When In_Al defect near the interface between amorphous Al2O3 and the amorphous InGa3Zn2O8 beneath it (0.9 Å from interface 1 in a-Al2O3, coordinated by 6 O) is calculated with HSE06 (remark: one site in one model; shallow levels aren't counted), the lowest-formation-energy charge state across the whole amorphous InGa3Zn2O8 band gap is 0.00 e.